## amorphous InGaZnO4 of low density (5.53 g/cm³), In atom (neighbours O at 2.03, 2.14, 2.18 and 2.25 Å; nearest metal Zn at 2.96 Å; 1.88 Å from the defect) with the most spin in its sphere at an O vacancy (charge +1; the missing O was bonded to 2 In and 2 Zn; nearest metals In at 1.9 Å, In at 2.2 Å, Zn at 2.4 Å, Zn at 3.1 Å and Zn at 3.6 Å)
LAK on r2SCAN geometries results
remark: a learned potential made the glass; this form is never the stable one in HSE06
l = 0 component of the spin population in the atom's PAW augmentation sphere: 0.090 electrons
p spin population ρp inside the atom's PAW sphere: 0.076 electrons
d contribution to the atomic spin moment inside the PAW sphere: 0.005 electrons